Simulation summary

- W2Fe2Ca3O12 (Pm): PBE+U formation energy -2.54 eV/atom
- NiPtCu2 (P3m1): SCAN (remark: doubtful: it includes the strain energy of another functional's geometry) formation energy -0.02 eV/atom
- MoZrN2 (P-6m2): MS2 (remark: doubtful: it includes the strain energy of another functional's geometry) formation energy -0.93 eV/atom
- CdCaAsCl (P-6m2): PET-OMAD-S (machine-learned potential) formation energy -1.08 eV/atom
- Ge6SSe3Te2 (Cm): RPBE formation energy -0.13 eV/atom
- GeSiCSn (P3m1): optB88-vdW (remark: doubtful: it includes the strain energy of another functional's geometry) formation energy 0.46 eV/atom
- α-AuTi3 (Pm-3m): r²SCAN formation energy -0.27 eV/atom
- Ta2LiRbO6 (R32): MACE-MPA-0+D3(BJ) (machine-learned potential) formation energy -2.77 eV/atom
- H2NbBiO6 (R-3): PBE formation energy -1.22 eV/atom
- Cd3InAlO6 (R3m): PBE (remark: doubtful: it includes the strain energy of another functional's geometry) formation energy -1.50 eV/atom
- SbBr4 (Cmmm): vdW-DF formation energy -0.69 eV/atom
- TaNbN2 (P-3m1): PBE formation energy -0.96 eV/atom
- Sn2PbBaO6 (P4/mmm): TPSS (remark: doubtful: it includes the strain energy of another functional's geometry) formation energy -1.91 eV/atom
- HgCdSe2 (P4/mmm), input structure: Amm2 (No. 38): SevenNet-l3i5 (machine-learned potential) formation energy -0.26 eV/atom
- DyNiB4 (I4/mmm): PBE formation energy -0.58 eV/atom
- Pb2TlCsF6 (R3): PBE formation energy -2.32 eV/atom